Calculated properties

LDA on r²SCAN geometries predicts that the superlattice intrinsic stacking fault on the (111) plane of Cu$_3$Au [Pm$\bar{3}$m, #221] (1/3[$\bar{1}$$\bar{1}$2] shift, biaxially compressed by 2% parallel to the fault) (remark: the same calculation in r2SCAN missed its lab check) has a fault energy per unit area of 48.2 mJ/m².